Computed values

compound	symmetry	system	functional	remark	result
InGaZnO4 (R3m) with Sb on 11.1% of the Zn sites (1.4×10²¹ cm⁻³)	-	crystal with Ga and Zn in separate layers, periodic array of neutral dopants, at the undoped r2SCAN lattice, site symmetry m, no spin-orbit coupling	TASK on r2SCAN geometries	the same calculation in HSE06 missed its lab check; another form is close in energy, and other methods may prefer it	electron optical mass parallel to c for the rigid-band host at equal carrier concentration 0.557 m_e; optical effective mass normal to c of the undoped host at the same electron density in the rigid-band approximation 0.444 m_e
(111) face of TiN with NH filling all positions of the missing next nitrogen layer	-	N atom (in C7H13N2Ti; bonded to 2 H and Ti; accepting an H bond from N, donating an H bond to N) of the adsorbed product of the step N-Ti(C5H5)(NMe2)2* + NH3 → N-Ti(C5H5)(NH2)(NMe2)* + HNMe2 (earlier: TiCp(NMe2)3 binds at N-H and loses NMe2 as HNMe2), coverage = 1.08/nm2	PBEsol ΔSCF on r2SCAN+rVV10 geometries	not checked against measurements; an idealized termination; the product may have lower forms; the hole is probably overscreened in this small cell	XPS chemical shift of N 1s vs. N bonded to 3 H in NH$_{3}$(g) (adsorbate-free surface work function added) -4.78 eV
Al2SbAs	P-4m2	Ru on Al's site, an ordered alloy	r2SCAN+rVV10 with HSE06 band edges	spin-orbit coupling matters here, and is left out; less sure for a partly filled d or f shell	charge-state transition level (+1/0) referenced to the VBM 0.55 eV; charge-state transition level (+1/0) under the CBM 0.78 eV; charge-state transition level (0/−1) referenced to the VBM 1.16 eV; charge-state transition level (0/−1) under the CBM 0.17 eV
In$_{2}$O$_{3}$ with an amorphous structure	-	O atom (bonded to 3 In; 2.66 Å from the defect) at an O vacancy holding two H (charge 0; as two H on metals; the missing O was bonded to 4 In; nearest metals In at 2.0 Å, In at 2.2 Å, In at 2.3 Å, In at 2.4 Å and In at 3.3 Å)	r²SCAN	such values missed their lab check; a learned potential made the glass	¹⁷O quadrupolar coupling constant C_Q 5.00 MHz; asymmetry η$_{Q}$ of the quadrupole coupling tensor 0.80
thermal ALD of Ni on Ni(111) from Ni(CH2CHCH2)2, then O2, then CH3OH	-	doses: 10 Pa for 2 s then 100 Pa for 10 s then 100 Pa for 10 s, with 5 s purges	a mean-field microkinetic model on rev-vdW-DF2 (worse than guessing on published processes)	this model missed its lab check; may miss an oxide, with no Hubbard U; the model has no sink for the precursor's carbon, so any that stays limits growth; saturation is unsure, as dense layers rebuild the surface; by-products leave only because the model's crowding weakens their binding; self-limited growth	net growth per cycle (GPC) of Ni at 200 °C 1.7 atoms/nm²
bare Ru(0001) surface	-	C atom (in C6H5S; bonded to H and 2 C, and to Ru of the surface; C-C 1.44 Å, C-surface Ru 2.18 Å; one of 2 alike) of reacted PhSH (split into C6H5S (on Ru) and H (on Ru)), coverage = 0.99/nm2	PBEsol ΔSCF on r2SCAN+rVV10 geometries	not checked against measurements; other products may be lower	core-level C 1s binding-energy shift (relative to C bonded to H and 2 C in gaseous PhSH, C-C 1.39 Å, the higher in binding energy of 2 such, after adding the adsorbate-free surface's work function) -0.97 eV
hydroxylated SnO$_{2}$(110) surface of rutile carrying 4.7 terminal plus 4.7 bridging OH per nm²	-	surface O atom (bonded to H and Sn, and to Zn of the adsorbate; donating an H bond to O; 0.1 Å above the adsorbate-free surface's top heavy atom) beside the adsorbed product of the step O-ZnEt* + H2O → O-Zn(OH)* + C2H6 (earlier: ZnEt2 binds at O-H and loses Et as C2H6), coverage = 0.78/nm2	r2SCAN ΔSCF on r2SCAN+rVV10 geometries	its lab check passed, but had no case like this; the product may have lower forms	O 1s core-level binding energy (CLBE, from the surface's pre-adsorption vacuum level, aligned to one measured peak) 537.12 eV; O 1s core-level shift with respect to the substrate line 1.12 eV; O 1s XPS shift due to initial-state effects, measured from the substrate's own peak 0.09 eV; final-state contribution to the O 1s core-level shift relative to the substrate peak 1.03 eV
CoSi$_{2}$	Fm$\bar{3}$m, cubic	cleavage fracture on a (111) plane decorated with Mn_Co substitutional defects, C1 fluorite type, Mn density 2.05 nm⁻² (1/4 planar primitive cells), cell kept neutral, split between atomic planes 1.53 Å apart, Si as the outermost layer on each side	r2SCAN+rVV10 on r2SCAN geometries	not checked against measurements	change in relaxed cleavage energy per manganese atom (energy of segregation from the crystal to the cleaved surface, negative means embrittlement) -0.39 eV; relative change in relaxed work of separation with respect to the pure crystal -3.3 %; relaxed work of separation W$_{sep}$ (both surfaces combined) 3.71 J/m^2
Hf(CH3NCH2) adsorbed on Si-terminated HfSi(210) (axes b < c < a)	-	-	rev-vdW-DF2	-	shortest adsorbate-to-substrate Hf–Si bond distance 2.57 angstrom; nearest-neighbour distance from adsorbate Hf to surface Hf 3.06 angstrom; shortest adsorbate-to-substrate C–Hf bond distance 2.46 angstrom; shortest adsorbate-to-substrate H–Hf bond distance 2.33 angstrom; d(Hf–C) in the adsorbate 2.30 angstrom; longest C–H bond in the adsorbed species 1.13 angstrom
shorted FeCAP made of (111)-oriented Pca21 Hf$_{0.5}$Zr$_{0.5}$O$_{2}$ and Ru(0001) electrodes	-	6 cation planes thick, ordered alloy, hcp Ru strained to fit the film, abrupt single-domain model, polarization counted from cubic fluorite, with Ge in place of all the outermost cations at its top interface, polarized toward the top interface	PBEsol with a finer k-mesh on r2SCAN+rVV10 geometries	the same calculation in HSE06 missed its lab check; the film became distorted at an interface	electron SBH at the interface on the tail side of the polarization vector 1.57 eV; E$_{C}$ − E$_{F}$ at the interface that the polarisation points towards 2.01 eV; p-type SBH (polarization away from the interface) 2.44 eV; p-type Schottky barrier with polarisation pointing towards the interface 1.99 eV
vapor-phase SiH$_{2}$Cl$_{2}$ addition to OsO$_{4}$ producing OsO$_{3}$(SiH$_{2}$ClO)Cl	-	-	PW6B95-D3(BJ)//ωB97X-D3(BJ)	not checked against measurements	heat of reaction ΔH at 298 K 53.2 kJ/mol
hydroxylated wurtzite ZnO(0001), with 5.6 bridging OH per nm²	-	ordered monolayer of the aminosilane C8H21NSi (O-H* + R-SiMe2(NMe2) → O-SiMe2R* + HNMe2, R = butyl), molecular coverage 2.22 nm⁻², 2 per periodic cell	rev-vdW-DF2	the polar slab has an unscreened field	number of gauche defects in the tails 0 per cell; mean count of surface attachment bonds 1 per molecule; mean d(Si_mol–O_surf) 1.65 angstrom